Computed values

According to HSE06 ΔSCF on r2SCAN+rVV10 geometries, a surface Zr atom (bonded to 6 O, and to O of the adsorbate; 1.1 Å below the adsorbate-free surface's top heavy atom) beside reacted MeOH (split into CH3O (on Zr) and H (on O)) on pristine monoclinic ZrO2(001) (coverage 0.93 per nm²) (remark: its lab check passed, but had no case like this; the surface is metastable, as it has a lower form; other products may be lower; less sure for a transition metal in a compound) has a core-level Zr 3d5/2 binding-energy shift (relative to the substrate's own line) of 0.35 eV. According to HSE06 ΔSCF on r2SCAN+rVV10 geometries, a Zr atom (in C9H17N2Zr; bonded to 2 N and 5 C, and to 2 O of the surface) of the adsorbed product of the step ZrCp(NMe2)3 → Zr(C5H5)(NMe2)2* + NMe2* on pristine monoclinic HfO2(-111) (coverage 0.76 per nm²) (remark: not checked against measurements; the product may have lower forms; less sure for a transition metal in a compound) has a core-level Zr 3d5/2 binding-energy shift (relative to Zr bonded to 3 N and 5 C in gaseous ZrCp(NMe2)3) of 1.25 eV. At the HSE06 ΔSCF on r2SCAN+rVV10 geometries level, a Zr atom (bonded to 4 Cl, and to 3 O of the surface) of intact adsorbed ZrCl4 on hydroxylated anatase TiO2(001), with 4.7 terminal OH per nm² (coverage 0.78 per nm²) (remark: not checked against measurements; the real surface's full reconstruction is left out; less sure for a transition metal in a compound) shows a core-level Zr 3d5/2 binding-energy shift (relative to Zr bonded to 4 Cl in gaseous ZrCl4) of -1.41 eV. According to r2SCAN ΔSCF on r2SCAN+rVV10 geometries, a Zr atom (bonded to 4 N, and to 2 Ru of the surface) of intact adsorbed Zr(NEtMe)4 on Ru(0001) (clean surface) (coverage 0.63 per nm²) (remark: not checked against measurements; less sure for a transition metal in a compound) has a core-level Zr 3d5/2 binding-energy shift (relative to Zr bonded to 4 N in gaseous Zr(NEtMe)4, after adding the adsorbate-free surface's work function) of -0.11 eV, an initial-state part of the Zr 3d5/2 shift (relative to Zr bonded to 4 N in gaseous Zr(NEtMe)4, after adding the adsorbate-free surface's work function) of 2.26 eV and a final-state (screening) part of the Zr 3d5/2 shift (relative to Zr bonded to 4 N in gaseous Zr(NEtMe)4, after adding the adsorbate-free surface's work function) of -2.37 eV.